Simulation summary

DFT-HSE06 run on InGaZnO4 [P2/m], Al on Ga's site next to a vacancy of Zn, with its cations ordered, net spin 1 μB at charge -1 and 0 μB at charge -2 (remark: one charge is never the lowest (negative U)) finished: E(1−/2−) - E_VBM = 1.13 eV, E_CBM - E(1−/2−) = 1.89 eV
DD-RSH-CAM run on YAl3N4 [Cm], Li on Al's site, an ordered alloy, on the 2a site with 4 N neighbours at a mean 1.95 Å finished: E(0/2−) - E_VBM = 2.04 eV, E_CBM - E(0/2−) = 2.22 eV
DFT-HSE06 run on Mg_S in free-standing monolayer 2H-WS₂ (remark: such values missed their lab check) finished: E(0/1−) - E_VBM = 2.00 eV, E_CBM - E(0/1−) = 0.36 eV, ε(0/-1) − E_vac = -4.12 eV
DFT-r2SCAN run on an extra Mo atom in amorphous ZrO2, mean over cells' lowest sites (remark: not checked against measurements; a learned potential made the glass; charge or spin leaves the guest in some cells) finished: E(3+/2+) - E_VBM = 3.06 eV
HSE06 on r²SCAN geometries run on single interstitial Al atom in a-Hf₂Si₂O₅N₂, energetically preferred site of each cell, arithmetic mean over cells (remark: not checked against measurements; a learned potential made the glass; charge or spin leaves the guest in some cells; a charge between them is left out, as it didn't stay on the guest) finished: E(3+/1+) - E_VBM = 2.69 eV
DFT-HSE06 run on cubic Y2O3 [Ia-3], Ni on Y's site, on the Y site with 6 O neighbours at a mean 2.28 Å, net spin 2 μB at charge -1 and 1 μB at charge -2, in a metastable form at charge -2 finished: E(1−/2−) - E_VBM = 4.79 eV, E_CBM - E(1−/2−) = 0.87 eV
DD-RSH-CAM run on hafnon (HfSiO₄), Pt interstitial (remark: a lower state may be missing; spin-orbit coupling matters here, and is left out; less sure for a partly filled d or f shell; this method missed its lab check) finished: E(2−/4−) - E_VBM = 7.91 eV, E_CBM - E(2−/4−) = 0.98 eV
DD-r²SCAN run on beta-Ga₂O₃ [C2/m, monoclinic], Fe substituting for Ga paired with Cl substituting for O, lowest-energy structure taken separately for each charge (remark: not checked against measurements) finished: E(1+/0) - E_VBM = 3.86 eV, rate of change with pressure of E_T − E_V for the (+1/0) level = 15 meV/GPa, d(E_C − E_T)/dp, +1/0 level = 30 meV/GPa
DFT-HSE06 run on ZrO2 [Pca21], Rh on Zr's site (remark: less sure for a partly filled d or f shell; an unsure finite-size correction; the host's gap may be too narrow) finished: E(3−/5−) - E_VBM = 4.76 eV, E_CBM - E(3−/5−) = 0.77 eV
DD-RSH-CAM run on rhombohedral AlF₃, C substituting for Al (remark: an unsure finite-size correction; the host's gap may be too wide; this method missed its lab check) finished: E(3−/5−) - E_VBM = 13.92 eV, E_CBM - E(3−/5−) = 1.61 eV
r²SCAN with HSE06 band edges run on InAl3As4 [P-43m], interstitial Co, an ordered alloy (remark: a lower state may be missing; less sure for a partly filled d or f shell) finished: E(1+/0) - E_VBM = 1.60 eV, E_CBM - E(1+/0) = 0.55 eV, E(0/1−) - E_VBM = 2.00 eV, E_CBM - E(0/1−) = 0.15 eV
r²SCAN with HSE06 band edges run on macedonite (PbTiO₃), Ar interstitial (remark: the carriers may be the host's own; a lower state may be missing; a charge may not be stable; the host's gap is unsure; the carriers probably lie mostly on the host's atoms; the guest may have taken a host atom's site) finished: E(4+/2+) - E_VBM = 0.22 eV, E_CBM - E(4+/2+) = 2.83 eV, E(2+/0) - E_VBM = 0.86 eV, E_CBM - E(2+/0) = 2.20 eV
DFT-HSE06 run on Nb on W's site beside C on Se's site in free-standing monolayer 2H-WSe2 (remark: such values missed their lab check) finished: E(1−/2−) - E_VBM = 2.21 eV, E_CBM - E(1−/2−) = -0.14 eV, ε(-1/-2) − E_vac = -3.26 eV
DFT-HSE06 run on As_Se defect in a free-standing 1T-HfSe₂ monolayer (remark: a shallow level, mostly set by the cell's size; depends on the cell's size; one charge is never the lowest in HSE06 (negative U); such values missed their lab check) finished: E(0/1−) - E_VBM = 0.27 eV, E_CBM - E(0/1−) = 1.09 eV, ε(0/-1) − E_vac = -5.87 eV
DD-r²SCAN run on beta-Si3N4 [P63/m], Mg on Si's site next to Si on N's site, on the N site with 3 Si neighbours at a mean 1.73 Å, net spin 0 μB at charge +1 and 1 μB at charge 0 finished: E(1+/0) - E_VBM = 3.48 eV, E_CBM - E(1+/0) = 3.47 eV
DFT-HSE06 run on cubic Ga₇AlAs₈ [F4̄3m, cubic], Sn substituting for As, site 16e of an ordered alloy, 4 Ga neighbours, ⟨d⟩ = 2.46 Å (remark: spin-orbit coupling matters here, and is left out; may be too deep; not checked against measurements) finished: E(0/1−) - E_VBM = 0.42 eV, E_CBM - E(0/1−) = 1.07 eV
DD-RSH-CAM run on LiNbO3-type LiTaO₃, Pd substituting for Ta (remark: less sure for a partly filled d or f shell; a charge may not be stable) finished: E(2+/1+) - E_VBM = 2.05 eV, E_CBM - E(2+/1+) = 4.49 eV, E(1+/0) - E_VBM = 2.20 eV, E_CBM - E(1+/0) = 4.34 eV, E(0/1−) - E_VBM = 2.23 eV, E_CBM - E(0/1−) = 4.31 eV
r²SCAN+rVV10 run on Mo substituting for N in free-standing single-layer h-BN (remark: such values missed their lab check) finished: E(1+/0) - E_VBM = 0.35 eV, ε(+1/0) − E_vac = -5.69 eV, E(0/1−) - E_VBM = 3.86 eV, ε(0/-1) − E_vac = -2.18 eV
dielectric-dependent range-separated hybrid r²SCAN run on adjacent in-plane (N_Te)2 pair in free-standing monolayer 2H-MoTe₂ (remark: the defect holds the carrier little better than the perfect sheet does; a charge is only barely stable; such values missed their lab check) finished: E(1−/2−) - E_VBM = 1.78 eV, E_CBM - E(1−/2−) = 0.13 eV, ε(-1/-2) − E_vac = -3.62 eV
G0W0 from r²SCAN + r²SCAN relaxation energies run on orthorhombic Si₂CN₄ [Aea2, orthorhombic], Ti substituting for C (remark: less sure for a partly filled d or f shell; the carriers may be the host's own; a charge may not be stable; the host's gap may be too narrow; not converged with the cell's size; not checked against measurements) finished: E(0/1−) - E_VBM = 4.92 eV, E(1−/2−) - E_VBM = 5.09 eV
DD-r²SCAN run on AlN, vanadium substituting for Al, overall spin moment 1 μB when the defect charge is +1, 2 μB when it is 0 finished: E(1+/0) - E_VBM = 2.55 eV, E_CBM - E(1+/0) = 4.10 eV
DD-r²SCAN run on GaP, interstitial P, overall spin moment 1 μB when the defect charge is 0, 0 μB when it is -1 finished: E(0/1−) - E_VBM = 1.30 eV, E_CBM - E(0/1−) = 1.06 eV
DFT-HSE06 run on rhombohedral BaTiO₃ [R3m, rhombohedral], Mn substituting for Ti (remark: not converged with the cell's size; less sure for a partly filled d or f shell; a charge may not be stable; the host's gap is unsure; this method missed its lab check) finished: E(3+/2+) - E_VBM = 0.20 eV, E_CBM - E(3+/2+) = 3.96 eV
DFT-r2SCAN run on GaN, H interstitial paired with Sn substituting for Ga, lowest-energy structure taken separately for each charge (remark: the pair may not be bound; not checked against measurements) finished: E(2+/0) - E_VBM = 1.50 eV, rate of change with pressure of E_T − E_V for the (+2/0) level = -7 meV/GPa, d(E_C − E_T)/dp, +2/0 level = 43 meV/GPa
HSE06 on r²SCAN geometries run on an extra Ni atom in silicon-rich hydrogenated amorphous silicon nitride (SiN:H) with 13% H, mean over cells' lowest sites (remark: not checked against measurements; the glass is a bond-switching model; charge or spin leaves the guest in some cells) finished: E(0/1−) - E_VBM = 2.42 eV
DD-RSH-CAM run on cubic Ga₃AlP₄ [P4̄3m, cubic], Mo interstitial, atomically ordered alloy (remark: a lower state may be missing; less sure for a partly filled d or f shell; a charge may not be stable; this method missed its lab check) finished: E(3+/2+) - E_VBM = 0.04 eV, E_CBM - E(3+/2+) = 2.33 eV
PBEsol on r²SCAN geometries run on interstitial W atom in organosilicate glass (SiCOH) with 25% CH₂ bridges, energetically preferred site of each cell, arithmetic mean over cells (remark: not checked against measurements; the glass is a bond-switching model; inside a band) finished: E(3+/2+) - E_VBM = -0.62 eV
DFT-HSE06 run on Al7BN8 [Cm], Ni on B's site, an ordered alloy (remark: less sure for a partly filled d or f shell; the host's gap may be too narrow; this method missed its lab check) finished: E(0/1−) - E_VBM = 1.61 eV, E_CBM - E(0/1−) = 3.44 eV, E(1−/2−) - E_VBM = 4.16 eV, E_CBM - E(1−/2−) = 0.88 eV
DFT-r2SCAN run on single interstitial Au atom in a-Si₃N₄, energetically preferred site of each cell, arithmetic mean over cells (remark: not checked against measurements; a learned potential made the glass; the guest binds to a flaw of the glass in some cells) finished: E(1+/1−) - E_VBM = 1.54 eV
DFT-HSE06 run on Si, substitutional Pt paired with substitutional In, lowest-energy structure taken separately for each charge (remark: the spin is unsure) finished: E(0/1−) - E_VBM = 0.70 eV, rate of change with pressure of E_T − E_V for the (0/-1) level = -7 meV/GPa, d(E_C − E_T)/dp, 0/-1 level = -11 meV/GPa
DFT-r2SCAN run on A-type La₂O₃, Ge substituting for La, overall spin moment 1 μB when the defect charge is -2, 0 μB when it is -3 (remark: one charge is never the lowest (negative U); it has rearranged away from the named sites; this method missed its lab check) finished: E(2−/3−) - E_VBM = 3.47 eV, E_CBM - E(2−/3−) = 0.76 eV
r²SCAN with HSE06 band edges run on HfZrO₄ [Cmmm, orthorhombic], Ag substituting for Hf (remark: less sure for a partly filled d or f shell; the host's gap may be too narrow) finished: E(2−/3−) - E_VBM = 2.64 eV, E_CBM - E(2−/3−) = 2.66 eV